First-principles data

a-InGaZnO4 with interstitial H, charge -1, hydroxyl O bonded to Ga at 1.91 and 2.12 Å, next O at 2.15 Å from H by r2SCAN (remark: a learned potential made the glass; this method's wavenumbers just missed their lab check) -> calculated harmonic O-H stretch frequency 3692 cm-1, interatomic distance of the O–H bond 0.967 Å, net Bader charge of H 0.58 e